Computed values

Formula	Space group	System	Theory	Remark	Energy of formation [eV]
Mg2ScTaO6	R3	neutral O vacancy (site 2 of 2), 40-atom cell, from the pure elements	r²SCAN	-	7.0
MgZn₂WO₆ (magnesium zinc tungsten oxide)	R3	neutral zinc vacancy (3-fold site), relative to the pure elements, supercell of 40 atoms	HSE	doubtful: it includes the strain energy of another functional's geometry	6.1
Zn₇S₄Te₃	R3m	neutral zinc vacancy (site 3 of 7), relative to the pure elements, supercell of 42 atoms	optPBE-vdW	doubtful: it includes the strain energy of another functional's geometry	3.3
Ga₂AlP₂As	P3m1	neutral phosphorus on the arsenic site (next to 1 Al and 3 Ga), relative to the pure elements, supercell of 36 atoms	SevenNet-0 (machine-learned potential)	-	-0.2
AgIn₃As₂Se₂	P4̄m2	neutral silver vacancy, relative to the pure elements, supercell of 32 atoms	HSE	-	1.4
Ga3Al5N7P	P3m1	neutral P-on-Ga antisite (site 3 of 3), 48-atom cell, from the pure elements	PET-MAD-S 1.6 (machine-learned potential)	doubtful	2.9
ZnTe (zinc telluride)	P3̄m1	neutral interstitial hydrogen atom, zinc-rich, 36 atoms/cell	r2SCAN+D3(BJ)	doubtful	1.9
ScZr₄N (scandium zirconium nitride)	P1̄	neutral zirconium self-interstitial, relative to the pure elements, supercell of 36 atoms	r2SCAN+SOC	doubtful: it includes the strain energy of another functional's geometry	2.7
Zr3AuC	Cmcm	neutral Zr vacancy (15-fold site), 30-atom cell, from the pure elements	GGA-PBEsol	-	4.4
ordered Y₂Ge₀.₅Sn₀.₅Se	I4̄m2	neutral selenium on the germanium site, relative to the pure elements, supercell of 32 atoms	mBEEF	doubtful: it includes the strain energy of another functional's geometry	-2.2
ordered Mg₀.₅Cd₀.₅S₀.₇₅Te₀.₂₅	Cmmm	neutral cadmium on the magnesium site, relative to the pure elements, supercell of 32 atoms	mBEEF	doubtful: it includes the strain energy of another functional's geometry	1.7
intermetallic Ca₂Ag₃Ga₄Al	P4̄m2	neutral aluminum on the calcium site, relative to the pure elements, supercell of 30 atoms	HSE	doubtful: it includes the strain energy of another functional's geometry	2.5